r²SCAN+U gives BaZnNiF$_{7}$ (No. 14) a N$_{v}$ at 300 K of 3.5e+20 per cm³, a valence-band separation E$_{v1}$ − E$_{v2}$ within the VBM spin channel of 0.00 eV and an energy separation between the spin-up and spin-down valence-band maxima of 0.13 eV.
r²SCAN+rVV10 gives C$_{14}$H$_{15}$N$_{3}$O$_{4}$ (No. 2) an electron effective mass m$_{e}$* (6° off the b-axis) of 0.80 m_e, an electron m* at 30° relative to the a axis of 9.4 m_e and a m$_{e}$* (12° from [10−1]) of 15 m_e.
r2SCAN gives AgGa3Al (Pmma) a resistivity–mean free path product along the worst axis of 16.3 ×10⁻¹⁶ Ω m².
r2SCAN gives MgSiO3 (Pbcn) a bulk elastic modulus of 117 GPa. When it is measured, the bulk modulus is 112 GPa (protoenstatite).
r2SCAN predicts that the 119Sn Mössbauer spectrum of MgIn$_{6}$Sn (No. 123) has a δ$_{IS}$ (Sn, rel. to CaSnO$_{3}$ or SnO$_{2}$) of 2.91 mm/s, a Sn Mössbauer ΔE$_{Q}$ of -0.34 mm/s, a V$_{zz}$(Sn) of 4.16 ×10²¹ V/m² and an EFG asymmetry parameter η at the Sn site of 0.00.
r²SCAN shifted to the HSE06 gap gives Li$_{2}$O$_{2}$ (No. 64) a RI (long-wavelength limit) of 1.59, a high-frequency dielectric constant of 2.54, a refractive index at a wavelength of 589 nm of 1.61, an optical birefringence (λ → ∞) of 0.173, a Δn at 589 nm of 0.181 and a constringence of 63.
r2SCAN gives BaAg$_{2}$O$_{4}$ (No. 88) an energy above the hull (EAH) of 0.0 meV/atom, an E$_{coh}$ of 3.81 eV/atom and a crystallographic density D$_{x}$ of 6.55 g/cc.
HSE06 predicts that K$_{2}$CeBiS$_{4}$ (No. 10) has a computed smallest direct gap of 2.84 eV.